Calculated properties

triclinic Ag$_{24}$PdP$_{7}$Te$_{32}$ [P1]
functional: r²SCAN+rVV10
magnetic moment: 0.00 μB per atom

Zr5VSb2 [I4/mcm]
functional: DFT-r2SCAN
largest atom-resolved magnetic moment: 1.00 μB
saturation magnetization: 0.00 T
Fermi-level spin polarization magnitude: 0.00 %
ferromagnetic stabilization energy relative to the lowest competing magnetic order: -8 meV per magnetic atom

monoclinic Y$_{3}$Zr$_{2}$N$_{4}$ [C2/m]
functional: DFT-r2SCAN
magnetic moment: 0.00 μB per atom

monoclinic TiTa$_{2}$C$_{2}$ [C2/c], interstitial N atom
functional: DFT-PBEsol
binding energy of a single interstitial N atom: 3.19 eV
volume occupied by a single inserted N atom: 0.1 Å^3
net spin moment change of the simulation cell after inserting one nitrogen atom: 0.00 μB

MgCd2Se3 [Cmc21]
functional: DFT-r2SCAN
formation energy: -1.00 eV/atom

PbGa4O7 [C2/c]
functional: DFT-r2SCAN
density: 5.76 g/cc
E$_{hull}$ (compound itself excluded from the hull): 25 meV/atom
E$_{coh}$: 4.76 eV/atom

cubic zirconium nitride, (1 0 0) facet, slab: large
functional: RPBE
H adsorption energy (RPBE): -0.02 eV

defect chalcopyrite manganese thiogallate, (1 2 1) facet
functional: DFT-r2SCAN
E$_{surf}$: 0.59 J m⁻²

zincblende magnesium telluride
functional: r²SCAN+rVV10
(001) surface energy (lowest-energy termination): 0.648 J m⁻²

Lu8PdGe3O20 [P1]
functional: DFT-r2SCAN
formation energy: -2.93 eV/atom

monoclinic LaGeS$_{3}$ [P2$_{1}$/c]
functional: DD-r²SCANH with spin-orbit coupling
theoretical E$_{g}$: 3.19 eV

orthorhombic TcNi$_{2}$ [Immm]
functional: DFT-r2SCAN
bulk modulus B$_{0}$: 272 GPa

Mg7HgCd8Te4Se12 [P1]
functional: HSEsol
formation energy: -0.92 eV/atom

orthorhombic lead scandium antimonate [Imm2], (0 1 0) facet
functional: DFT-r2SCAN
remark: about 0.3 eV more on a face of like energy; the crystal distorts in a learned potential
electron affinity (semilocal DFT): 2.25 eV
semilocal ionization energy: 5.62 eV

tetragonal Ag$_{3}$Hg$_{2}$In$_{3}$Te$_{8}$ [P-4]
functional: G0W0 with the Wannier-Mott model (from r²SCAN)
remark: with the binding by the Wannier-Mott model
theoretical G0W0+BSE optical gap: 0.52 eV
lowest direct excitonic transition energy from G₀W₀ and the Bethe–Salpeter equation: 0.52 eV

cubic PtCu$_{3}$ [Pm-3m], (1 0 0) facet
functional: DFT-r2SCAN
E$_{surf}$: 1.91 J m⁻²

alpha-sodium carbonate
functional: r²SCAN+rVV10
density: 2.50 g/cc
E$_{hull}$ (compound itself excluded from the hull): 33 meV/atom
E$_{coh}$: 4.96 eV/atom
measured: Na2CO3 (C2/m): density = 2.53 g/cm³ (293 to 298 K), cohesive energy = 2809.5 kJ/mol (298 K)

orthorhombic Ba$_{2}$Zn$_{3}$ [Immm]
functional: r²SCAN+rVV10
density: 5.39 g/cc
E$_{hull}$ (compound itself excluded from the hull): -3 meV/atom
E$_{coh}$: 2.11 eV/atom
N(E$_{F}$): 0.55 per eV per atom

MgIrO4 [Cmmm], (010) surface
functional: PET-MAD
ΔE$_{ads}$ of undissociated H$_{2}$O (relaxed and computed with an ML potential): -0.73 eV

CaCd2Sb2 [P-3m1]
functional: r²SCAN+rVV10
density: 5.94 g/cc
E$_{hull}$ (compound itself excluded from the hull): -56 meV/atom
E$_{coh}$: 2.67 eV/atom

triclinic WO3 [P-1], (001) surface
functional: DFT-r2SCAN
IP: 8.11 eV

cubic K$_{2}$Pb$_{2}$O$_{3}$ [I2$_{1}$3], (3 0 1) facet
functional: DFT-r2SCAN
remark: may be polar
E$_{surf}$: 0.53 J m⁻²

CuPtAsSe2 [P2/c]
functional: r²SCAN+rVV10
magnetic moment: 0.00 μB per atom

tetragonal Cs$_{2}$SnTe$_{5}$ [I4/mcm]
functional: DFT-r2SCAN
formation energy: -0.68 eV/atom